Simulation summary

Calculations on the reaction SiCl3CH3(g) → SiCl2CH3* + Cl* (dissociative adsorption; SiCl2CH3 goes to the C atom and Cl to the Si atom) at an atom of a step's edge and the lower terrace's nearest (bare Si and bare C) on otherwise H-terminated 4H-SiC(000-1) with bilayer steps (surface supercell of 2.62 nm²) with r2SCAN+rVV10 yield a Si-C bond length of the newly formed bond in the product of 2.13 angstrom and a Cl-Si bond length of the newly formed bond in the product of 2.09 angstrom.